Crystal	Symmetry	Case	Method	Remark	Density of states N(E) averaged over approximately E_F ± 0.2 eV [states/eV per atom]
LaRhSi3	I4mm	(100)-oriented surface, 6.4 Å thick	DFT-r2SCAN	-	0.389
Ta2WMo3	Amm2	(010) surface, 9.2 Å film	DFT-PBEsol	doubtful	0.735
zirconium	Fm-3m	(111)-oriented surface, 10.3 Å thick	DFT-PBE	-	1.707
W3Mo	Cmmm	(010) surface, 8.9 Å film	DFT (LDA)	-	0.724